Calculated properties

[PET-OMat-S (machine-learned potential)] CoNiSi4 in R-3m, neutral vacant cobalt site, vs. pure elements, 24 atoms/cell: defect formation enthalpy ΔHf = 2.97 eV
[revPBE] platinum digermanide in Pnnm, (010) surface plane, 6.2 Å slab (remark: doubtful: it includes the strain energy of another functional's geometry): surface energy per unit area = 1.00 J/m^2
[DFT-PBEsol] B2 FeCo, (110) surface plane, 7.9 Å slab: mean density of states in a window of roughly ±0.2 eV centred on EF = 0.674 states/eV per atom, spin polarization around the Fermi energy = -56.79 %, largest single-site spin moment (m_max) = 2.837 Bohr magnetons
[DFT (LDA)] monoclinic zirconium dioxide, (010) surface plane, 5.2 Å slab: electron affinity = 1.84 eV [measured: ZrO2 (phase not stated): electron affinity = 2.4 eV]